hcp aluminum in P63/mmc, -1.6% uniaxial strain along [0001] by MS2 (remark: doubtful) => energy relative to the unstrained cell 1.684 meV/atom